Simulation summary

Task: estimate the ωB97M-V/C-PCM//B3LYP-D4 result for the rupture of the Si–N bond of Si(OSiH3)2(NH2)-NHSiH3 (a model cluster for silicon oxynitride) by a water molecule with the aid of H3PO4 in aqueous solution (3 further explicit waters, etchant at 1 mol/L, associative path) (remark: this method missed its lab check; probably overstates the barrier, as another protonated group would leave first; ωB97M-V's Si-N barriers are far below those from measured etch rates).
Answer: Gibbs free energy of activation ΔG‡ at 25 °C for the greatest climb from the reactants or any previously reached minimum 52.7 kJ/mol and decadic logarithm of the Eyring–Polanyi rate per bond in s⁻¹ at 25 °C with etchant at 1 mol dm⁻³ 3.6

Task: estimate the DFT-r2SCAN result for Er on Ge's site in zinc-blende GeSi (F-43m).
Answer: number of unpaired spins in the +1 charge state (4f electrons not counted) 0.0, number of unpaired spins in the 0 charge state (4f electrons not counted) 1 and number of unpaired spins in the -1 charge state (4f electrons not counted) 0.0

Q: What does harmonic transition-state theory on rev-vdW-DF2 give for ScI3* + AlCl2* → AlCl2I* + ScI2* on Al3Sc(111) (Al/Sc termination) (remark: this method missed its lab check on barriers; the barrier may be too low, as DFT didn't follow the whole path; a lower minimum lies just before the saddle)?
A: The lg(kf/s⁻¹) at 200 °C, site-normalised, unit coverages is 4.6, the lg(kf/s⁻¹) at 300 °C, site-normalised, unit coverages is 6.2 and the lg(kf/s⁻¹) at 400 °C, site-normalised, unit coverages is 7.3.

Task: estimate the DFT-PBEsol result for decohesion at a (0001) layer of beryllium atoms substituting for cobalt in Co (P6_3/mmc) (4.78 Be per nm² or 1 per 4 primitive cells of the plane, neutral cell, cut between atomic planes 1.98 Å apart) (remark: not checked against measurements).
Answer: energy per unit cross-sectional area to cleave into two relaxed surfaces 4.95 J/m²

Q: What does DFT-r2SCAN give for Cu (Fm-3m) (in uniaxial strain normal to (110), lateral lattice held)?
A: The minimum phonon frequency over q-points commensurate with a small supercell at a tensile strain of 12% (excluding acoustic modes at Γ, imaginary given as negative) is 1.18 THz.

Task: estimate the HISS result for substitutional Cl on the O site in amorphous In-Zn-O (In:Zn = 1:1) (at an O site originally bonded to Zn at 1.96 Å, In at 2.09 Å, In at 2.14 Å, Zn at 2.22 Å, Fermi level at the conduction band minimum, against ½Cl2 and ½O2) (remark: a learned potential made the glass; not checked against measurements; one site in one model).
Answer: formation energy in charge state +1 1.32 eV

Q: What does HSE06 (relaxed in HSE06) + transition-state theory with r2SCAN prefactors give for V_O in a-In-Zn-O (In:Zn = 2:1) (168-atom sample no. 8) (remark: a learned potential made the glass; not checked against measurements; the highest saddle's energy is only estimated; corrected for the glass's own relaxation)?
A: The activation energy Ea for diffusion of the defect with charge +2 between 100 and 400 °C is 1.67 eV and the lg(D0 / cm² s⁻¹), charge state +2, Arrhenius fit over 100–400 °C is 0.8.

Q: What does HSE06-D3(BJ)//r2SCAN+rVV10 give for the reaction Mo(CO)6 → Mo(CO)5* + CO (neutral ligand's displacement) on m-HfO2(-111) surface with mixed hydroxylation, 2.3 bridging and 2.3 terminal OH per nm² (1.31 nm² cell) (remark: not checked against measurements; a more strongly bound state lies off this path)?
A: The adsorption energy prior to reaction, negative for binding is -0.98 eV.

Task: estimate the RPBE on r2SCAN geometries result for Zn migration by the vacancy mechanism in NiAl (Pm-3m) (on Al's site, paired with a vacancy of Al, rich limits set by the pure elements or spontaneous vacancies, ignoring other compounds) (remark: the same calculation in r2SCAN missed its lab check; an upper bound; diffusion in real samples may be far faster).
Answer: activation energy of diffusion with equilibrium vacancies, Ni-rich 2.53 eV and activation energy of diffusion with equilibrium vacancies, Al-rich 3.57 eV

Task: estimate the harmonic transition-state theory on r2SCAN+rVV10//rev-vdW-DF2 result for the TiI4 + SiH3 → TiI3 + SiH3I reaction with all species adsorbed on Si-terminated TiSi2(111) in the C54 structure (remark: the same calculation in rev-vdW-DF2 missed its lab check on barriers; a pose with a barely broken bond is lower).
Answer: log10 of the reverse rate coefficient in s⁻¹ per surface site at 300 °C, for unit coverages of the reacting species 6.9

Task: estimate the DFT-PBEsol result for wurtzite-type AlN with lanthanum substituted on 16.7% of the cation sites ((0001) film at +1% biaxial strain, one quasi-random Al40La8N48 cell, single domain) (remark: not checked against measurements).
Answer: elastic stiffness C11 259 GPa, elastic stiffness C12 118 GPa, elastic stiffness C13 102 GPa, elastic stiffness C33 269 GPa and elastic stiffness C44 76 GPa

Q: What does DD-RSH-CAM give for a Ba-on-Mo substitution in molybdenite (MoS2) (P6_3/mmc) (remark: not converged with the cell's size)?
A: The charge-state transition level (-/0) referenced to the VBM is 0.19 eV and the charge-state transition level (-/0) under the CBM is 1.28 eV.

Q: What does rev-vdW-DF2 give for Ta2 cluster adsorbed on clean AlN(10-10) (lowest form found, unreacted with the surface) (remark: the same calculation in r2SCAN+rVV10 missed its lab check; rests on an intact structure that is metastable against reacting with the surface)?
A: The energy per atom relative to the bulk metal is 2.85 eV and the cluster binding energy per atom with respect to atoms in vacuum (> 0 if bound) is 5.40 eV.

Task: estimate the DFT-PBEsol result for monoclinic P21/c HfO2 with 12.5% cation-site Bi doping and 3.12% of O sites vacant for charge compensation (stress-free, one quasi-random Hf28Bi4O62 cell) (remark: not checked against measurements).
Answer: mean high-frequency relative permittivity 5.12

Q: What does DFT-HSE06 give for SrPdTl2 (Cmcm) (r2SCAN structure, axes a < c < b)?
A: The Fermi velocity averaged over the Fermi surface is 7.64 ×10⁵ m/s.

Task: estimate the r2SCAN-D4//ωB97X-D3(BJ) result for the gas-phase dissociation Ga(O2CH)2 → Ga(O2CH) + O2CH (remark: not checked against measurements).
Answer: bond dissociation energy (BDE) at 0 K 2.33 eV

Q: What does DFT-HSE06 give for a Si vacancy near the interface of coherently strained Si0.5Ge0.5 on a Si(001) substrate (0.7 Å into the Si from interface 1, at a site bonded to 1 Ge + 3 Si) (remark: one site in one model; the defect moves or rebonds away from this site; this method missed its lab check)?
A: The defect transition level above the valence band of Si0.5Ge0.5 for charge -1 → -2, without lattice relaxation after the transition is 0.66 eV, the defect transition level above the valence band of Si0.5Ge0.5 for charge -2 → -1, without lattice relaxation after the transition is 0.29 eV and the ΔQ between the relaxed geometries of charge states -1 and -2 is 4.1 amu^½ Å.

Task: estimate the B2GP-PLYP-D3(BJ)//ωB97X-D3(BJ) result for the gas-phase dissociative ionization e⁻ + SiCl3(NHMe) → SiCl3 + NHMe⁺ (rearranged) + 2 e⁻ (remark: not checked against measurements).
Answer: thermodynamic energy threshold E_thr at 0 K 10.37 eV

Task: estimate the DFT-r2SCAN result for an extra Ga atom in amorphous SiO2 (charge 0, mean over cells' lowest sites) (remark: this method missed its lab check; a learned potential made the glass).
Answer: nearest-neighbor distance of Ga 2.38 Å

Task: estimate the RPBE-D3//r2SCAN+rVV10 result for SiF3-adsorbed α-cristobalite SiO2 (101) surface, 4.9 single silanol groups/nm² (coverage 0.61 per nm², reacted: its Si on 1 O, H came loose from the slab, and in the surface 2 O-H bonds opened and 1 O-H bond formed) (remark: the same calculation in r2SCAN+rVV10 missed its lab check; other products may be lower).
Answer: reactive adsorption energy relative to the gas-phase molecule (negative = exothermic) -0.62 eV

Task: estimate the DFT-r2SCAN result for a Ga atom (bonded to 5 O; to 4 O without the defect; 3.62 Å from the defect) at an O vacancy (charge +2; the missing O was bonded to 3 Ga; nearest metals Ga at 2.5 Å, Ga at 2.6 Å, Ga at 2.8 Å, Zn at 3.5 Å and Ga at 3.6 Å) in amorphous phase of In-Ga-Zn-O with 1:2:1 cation stoichiometry (remark: such values missed their lab check; a learned potential made the glass; includes a lasting rearrangement of the glass).
Answer: ⁷¹Ga quadrupole coupling C_Q (eQV_zz/h) -14.9 MHz and electric field gradient asymmetry parameter 0.41

Q: What does PBEsol on HSE06 geometries give for a pair made of a P-on-C substitution and a vacancy on the C sublattice in 4H-SiC (4H polytype, charge 0, spin 1/2, on the hexagonal site of C and the quasi-cubic site of C, about Cs symmetry, nucleus: Si with 4 C at 1.88 to 1.89 Å, 3.11 Å from the atom with the most spin, mean of 2 alike) (remark: this charge is never the stable one; the isotropic part lacks core polarization)?
A: The Si-29 contact hyperfine constant is -11.1 MHz and the anisotropic ²⁹Si hyperfine constant b (A∥ = a + 2b) is -0.78 MHz.

Q: What does RPBE//rev-vdW-DF2 give for the (11-21) surface of TaSi2 (P6422) (outer planes as cut: Si/TaSi/TaSi2/TaSi at depths of 0.0/0.1/0.4/0.8 Å) (remark: not checked against measurements)?
A: The work function φ is 4.2 eV.
In the lab, TaSi2 (P6222) shows a work function of 4.71 eV (298 K).

Task: estimate the LAK on r2SCAN geometries result for S-doped GaN (P63mc, 6.25% of N sites substituted, 2.7×10²¹ cm⁻³) (periodic array of neutral dopants, at the undoped r2SCAN lattice, no spin-orbit coupling) (remark: not checked against measurements; its carriers are neither clearly free nor bound).
Answer: ΔE_VBM (doped minus undoped, host cores aligned) -0.042 eV, remaining spectral weight at the top of the valence band 94 % and S character at the top of the valence band 7.5 %